Computed values

| crystal | space group | case | method | remark | result |
|---|---|---|---|---|---|
| LiScHf₄Zr₁₅O₃₉ | No. 1 | - | G₀W₀@r2SCAN (with r2SCAN's spin-orbit coupling added) | - | computed lowest direct G₀W₀ quasiparticle gap including SOC 2.64 eV |
| orthorhombic ZnSnN2 | Pna21 | - | DFT-PBEsol | - | formation enthalpy -0.05 eV atom⁻¹ |
| Lu₂Al₂C₃ | No. 166 | - | DFT-r2SCAN | - | bulk modulus K 153 GPa |
| aluminum telluride | No. 9 | - | DFT-r2SCAN | - | bulk modulus K 25 GPa |
| Pt8AlSnGe6 | Pm | (011) surface | RPBE | - | adsorption energy of atomic oxygen at the GGA-RPBE level 0.94 eV; CO adsorption energy using the revised PBE functional of Hammer, Hansen and Nørskov -0.63 eV; RPBE adsorption energy of O relative to that of CO 1.57 eV |
| MgNiO₂ | No. 6 | - | r2SCAN+U | - | atomic volume 11.8 Å³/atom |
| CuGaAlO4 | P4122 | (111) surface | r2SCAN+U | - | surface energy per unit area 1.52 J/m^2 |
| YSc₂Cu₆Al₃ | No. 12 | - | DFT-r2SCAN | - | atomic volume 15.6 Å³/atom |
| CsK7Si8 | P4122 | - | the study of doping limits (r2SCAN+rVV10, against HSE06's band edges) | - | n-type Fermi-level pinning position below the conduction band edge 0.11 eV; p-type dopability limit above the valence band edge -0.05 eV; lower of the n-type and p-type doping limits -0.05 eV |
| K₂Zn₂ZrS₅ | No. 12 | - | DFT-r2SCAN | - | atomic volume 23.5 Å³/atom |
| Ti11Mo5N15 | I4mm | - | DFT-r2SCAN | - | bulk modulus K 310 GPa |
| ZrTe | P-6m2 | - | r2SCAN+rVV10 | - | formation enthalpy -1.07 eV atom⁻¹ |
| Sc6Hf2Zr | Amm2 | (106) surface | DFT-PBEsol | - | surface energy per unit area 1.53 J/m^2 |
| K₄PtSn₉ | No. 107 | - | r2SCAN+rVV10 | - | total magnetic moment per atom 0.00 μB per atom |
| Sr3Ca3Mn5TiO18 | P3 | ion: H, by: interstitial, directions: 3 | a learned potential (on structures that it relaxed and DFT didn't) | - | ML-potential 3D percolation barrier for interstitial H migration 0.63 eV |
| Ga2Ge2AsTe | R3m | - | r2SCAN+rVV10 | - | modulus of rigidity 30 GPa; Young's modulus of elasticity 74 GPa |
| K2AgBi | Cmcm | (110) surface | r2SCAN+rVV10 | - | surface energy per unit area 0.39 J/m^2 |
| Sc₄Hf₃N₈ | No. 139 | - | DFT-r2SCAN | - | formation enthalpy -1.93 eV atom⁻¹ |
| TiNbO₃(PO₄) | No. 7 | - | HSEsol | - | computed minimum vertical gap between the valence and conduction bands 4.10 eV; mass density 4.23 g/cm3; energy relative to the most stable decomposition products 57 meV atom⁻¹ |
| RbHf6N7 | P3m1 | - | DFT-r2SCAN | - | elongation of the Wulff polyhedron 1; Wulff shape flatness 4.32; fractional area of the dominant set of symmetry-equivalent faces on the Wulff polyhedron 70 %; weighted surface energy of the Wulff shape 0.87 J/m^2; 5 nm particle formation energy -1.617 eV atom⁻¹; particle sphericity from the Wulff construction 0.64 |
| NiSnGe₂As₄ (112) | No. 121 | - | DFT-r2SCAN | on the NiSnGe2 side of (112), next to Ni | kinetic barrier to dissociative adsorption of H₂ gas with the r2SCAN meta-GGA 0.37 eV; r2SCAN H₂* dissociation barrier 0.56 eV; ETS for H₂ dissociation in r2SCAN 0.37 eV; final-state energy for H₂ dissociation onto adjacent sites (r2SCAN) 0.37 eV |
| MnCo₂Ir₇ | No. 6 | - | DFT-r2SCAN | - | formation enthalpy -0.07 eV atom⁻¹ |
| WSi2N4 | R3m | start: r²SCAN | GW (G₀W₀@r2SCAN) | - | computed VBM–CBM gap 3.03 eV |
| SrH2S4 | P21/c | - | rev-vdW-DF2 | - | atomic volume 19.4 Å³/atom |